HISS predicts that the (001) face of caesium tribromide (CsBr3) (Pnma, no. 62) (14.3 Å slab) (remark: doubtful: it includes the strain energy of another functional's geometry) has an E_surf of 0.1 J/m^2.
r2SCAN gives the (001) face of CoGe2Zr3 (Pnma, no. 62) (10.4 Å slab) an E_surf of 1.8 J/m^2.